Compound & Symmetry & Theory & Remark & Result \\
\hline
BaCoTeO$_6$ & P312 & r²SCAN & the magnetic order is undecided & maximum local magnetic moment 0.79 μB; J$_s$ 0.09 T; magnetic energy difference ΔE = E$_{other}$ − E$_{FM}$ (lowest-energy other order) 0.0 meV per magnetic atom \\
ScV2Al4 & I4/mmm & r²SCAN & - & maximum local magnetic moment 1.57 μB; J$_s$ 0.00 T; abs(P(E$_F$)) 0.00 %; magnetic energy difference ΔE = E$_{other}$ − E$_{FM}$ (lowest-energy other order) -133 meV per magnetic atom \\
V$_2$Si$_2$O$_7$ & P$\bar{1}$ & r2SCAN+rVV10 & - & maximum local magnetic moment 1.52 μB; J$_s$ 0.00 T; magnetic energy difference ΔE = E$_{other}$ − E$_{FM}$ (lowest-energy other order) -5 meV per magnetic atom \\
La4SiO2 & R-3m & r2SCAN+rVV10 & the magnetic order is undecided & maximum local magnetic moment 0.09 μB; J$_s$ 0.07 T; abs(P(E$_F$)) 3 % \\